First-principles data

We ran RPBE on a cluster of 5 Rh atoms on TiN(111) where the next N layer is replaced in full by NH (lowest form found, unreacted with the surface) (remark: the same calculation in r2SCAN+rVV10 missed its lab check; rests on an intact structure that is metastable against reacting with the surface; an idealized termination) and found that its −E_form per atom of the adsorbed cluster, relative to isolated adatoms (positive = stable) is 1.13 eV, its detachment energy of one atom to an isolated adatom is 1.52 eV, its ΔE per atom relative to bulk metal is 2.19 eV, its energy released per atom on forming the adsorbed cluster from free gas-phase atoms (positive if exothermic) is 2.80 eV and its splitting energy into 3-atom + 2-atom adsorbed clusters is 3.49 eV.